| Formula | System | Method | Remark | Minimum eigenvalue of ΔPij = Pij(saddle) − ⟨Pij(ground state)⟩, averaged over orientations, P being the elastic dipole tensor (positive for expansion) [eV] | Middle eigenvalue of ΔP = P_saddle − ⟨P_ground state⟩, with ⟨ ⟩ the average over orientations (positive for lattice expansion) [eV] | Highest principal value of the activation elastic dipole tensor (saddle point minus orientation-averaged ground state, positive for expansion) [eV] |
|---|---|---|---|---|---|---|
| bixbyite O₃Y₂ | interstitial Zn diffusion, path: the lowest for long-range travel, charge +2 | DFT-r2SCAN | not checked against measurements | -9.9 | -0.5 | 1.3 |